Calculated properties

When monoclinic Sc$_{2}$AlN$_{3}$ (C2/m, No. 12) is calculated with evGW0@r²SCAN, the calculated energy gap is 1.62 eV.
We ran BLYP on PbZn3SSe3 (Pmm2) and found that its formation enthalpy is -0.74 eV atom⁻¹.
When triclinic As$_{2}$SO (P$\bar{1}$, No. 2) is calculated with LDA, the density of states within about 0.4 eV of the Fermi energy is 0.193 states/eV per atom.
We ran vdW-DF-C09 on the (001) surface of LaIrIn4 (Pmma) (14.9 Å film) (remark: doubtful: it includes the strain energy of another functional's geometry) and found that its surface energy per unit area is 1.16 J/m^2.
When a rhombohedral Mg$_{2}$BiN(11$\bar{2}$0) slab (R$\bar{3}$m, No. 166) (thickness t = 9.9 Å) is calculated with HSE06 (remark: doubtful), the work function φ is 4.26 eV.
We ran WC on the (001) surface of TaNiB (Cmcm) (7.6 Å film) and found that its calculated energy gap is 0.00 eV.
We ran r²SCAN on a neutral Na vacancy (site 1 of 2) in Na2CdSnO4 (P2/m) (32-atom cell) and found that its average outward relaxation of the first-neighbor shell around the defect is 0.056 Å and its maximum atomic displacement in the host lattice is 0.116 Å.
We ran optPBE-vdW on a free-standing 2D crystal of monoclinic Sn$_{4}$PtS$_{5}$Se$_{5}$ (Cm, No. 8) (2-layer) (remark: doubtful) and found that its IP is 6.15 eV.